DFT results

We ran r2SCAN on an In atom (bonded to 6 O at 2.10 to 2.61 Å) in amorphous form of InGaZnO<sub>4</sub> (quenched sample no. 7, free of defects) (remark: such values missed their lab check, which had only other elements; a learned potential made the glass) and found that its ¹¹⁵In quadrupole coupling C_Q (eQV_zz/h) is -226 MHz and its asymmetry parameter of the nuclear quadrupole interaction is 0.64. We ran r2SCAN on an In atom (bonded to 5 O; to 6 O without the defect; 2.58 Å from the defect) at an O vacancy holding one H (charge +1; as H on metal; the missing O was bonded to 1 In, 1 Ga and 1 Zn; nearest metals Zn at 1.7 Å, Ga at 2.0 Å, In at 2.6 Å, Ga at 3.1 Å and Ga at 3.2 Å) in amorphous In-Ga-Zn oxide (In:Ga:Zn = 1:3:2) (remark: such values missed their lab check, which had only other elements; a learned potential made the glass) and found that its ¹¹⁵In quadrupole coupling C_Q (eQV_zz/h) is -148 MHz and its asymmetry parameter of the nuclear quadrupole interaction is 0.17.